Computed values

We ran ωB97M-V//PBE0-D3(BJ) on the gas-phase reaction GaBr3 + HF → GaFBr2 + HBr and found that its reaction enthalpy at 298 K is 39.8 kJ/mol, its Gibbs energy of reaction at 298 K and 1 bar is 35 kJ/mol, its Gibbs energy of reaction at 500 K and 1 bar is 32 kJ/mol and its Gibbs energy of reaction at 700 K and 1 bar is 28 kJ/mol.
We ran optB88-vdW//PBE0-D3(BJ) on the gas-phase reaction AlH2Br → AlH2 + Br (remark: not checked against measurements) and found that its reaction enthalpy at 298 K is 415.1 kJ/mol.